- MgAgAs-type HfNiSn, In on the Sn site, in the growth limit that most favours this defect: r²SCAN with HSE06 band edges charge-state 0 formation energy (EF at the VB maximum) 0.43 eV, charge-state -1 formation energy (EF at the VB maximum) 0.46 eV